freestanding anatase (I41/amd) TiO₂ (101) slab with 6 cation layers, 1 Si (on Ti) per 39 Å² 2×1 cell, clean faces, dopants in the first cation layer / one-shot HSE06 on r2SCAN+rVV10 orbitals and geometries (remark: the same calculation in r2SCAN+rVV10 missed its lab check) / seg. energy vs. mid-slab position (negative = favourable) 0.032 eV per Si
vacuum-separated Hf₀.₅Zr₀.₅O₂ (101) slab containing 6 cation planes and constructed from the tetragonal structure (space group P42/nmc), indexed on a 3.6 × 3.6 × 5.2 Å cell, Hf and Zr in alternate planes, 1×2 cell, bare, doped with 1 Si for Hf per 90 Å² cell, dopants in the outermost cation layer at the face with the lower vacuum level before doping / one-shot HSE06 on r2SCAN+rVV10 orbitals and geometries (remark: the same calculation in r2SCAN+rVV10 missed its lab check) / seg. energy vs. mid-slab position (negative = favourable) -0.285 eV per Si
vacuum-separated ZrO₂ (101) slab containing 6 cation planes and constructed from the tetragonal structure (space group P42/nmc), 1 silicon in place of zirconium per 91 Å² cell, second cation layer, clean surfaces, 1×2, Miller indices from a 3.6×3.6×5.2 Å cell / r2SCAN+rVV10 (remark: this method missed its lab check) / seg. energy vs. mid-slab position (negative = favourable) -0.226 eV per Si